Calculated properties

Q: What does r2SCAN meta-GGA give for Cl occupying the oxygen site in amorphous 4:1:1 In-Ga-Zn oxide (at an O site originally bonded to In at 2.12 Å, In at 2.15 Å, In at 2.17 Å, In at 2.20 Å) (remark: a learned potential made the glass; not checked against measurements; one site in one model; includes a lasting rearrangement of the glass)?
A: The Fermi level, counted upwards from the conduction band minimum, at which the ion takes two electrons and parts into a neutral O vacancy and a distant ion (charge +1) is 0.98 eV.